HSE06+D3(BJ) predicts that WHfV₂S₈ (Pmm2) (remark: without LO-TO splitting) has a maximum zone-center phonon frequency (no LO-TO splitting) of 448 cm-1.
LAK gives HgAgCsSe₂ (I4̄m2) a calculated E_g of 0.65 eV.
HSE06 gives Sn₄NiPd (P4/mmm) (at 4 GPa) (remark: without LO-TO splitting) a maximum zone-center phonon frequency (no LO-TO splitting) of 190 cm-1.
M06-2X predicts that CdZn2S3 (Imm2) has a calculated direct band gap of 5.420 eV.
r2SCAN predicts that TiAg₂Se₃ (Imm2) has an electron effective mass of 1.24 m₀.
PET-OMAD-S (machine-learned potential) predicts that Bi₄Zr₄Zn₃Mg (I4mm) has an average volume per atom of 22.6 Å³ per atom.
HSE06 gives Ga₃AlMg₂O₈ (R3̄m) a mass density of 4.840 g cm⁻³, a nearest-neighbor distance averaged over all atoms of 1.947 Å, a length of lattice vector a of 5.867 Å, a c lattice constant of 14.25 Å, an average distance between Al and its 6 nearest neighbours of 1.932 Å and an average distance between Ga and its 6 nearest neighbours of 1.989 Å.
PBEsol gives Pd₃Hg₂ (C2/m) a mass density of 14.55 g cm⁻³, a nearest-neighbor distance averaged over all atoms of 2.773 Å, a length of lattice vector a of 8.847 Å, a lattice constant b of 4.073 Å, a c lattice constant of 6.253 Å and a conventional unit-cell parameter β of 133.1 deg.
r2SCAN predicts that SnCa₂Te₃ (P3̄m1) has an average volume per atom of 32.9 Å³ per atom.
AM05 predicts that Sn₂Cd₂Mg₂Se₅S (Cm) (remark: doubtful: it includes the strain energy of another functional's geometry) has an E_mix (ref. MgCdSnS₃ and MgCdSnSe₃, both P3m1) of 2.804 meV per atom.
HSE06 gives PdKRb₂Cl₄F₂ (C2/m) a formation energy from the elements of -1.72 eV/atom.
PET-OMat-S (machine-learned potential) predicts that Co₂VTa₃ (Fmm2) has an average volume per atom of 14.9 Å³ per atom.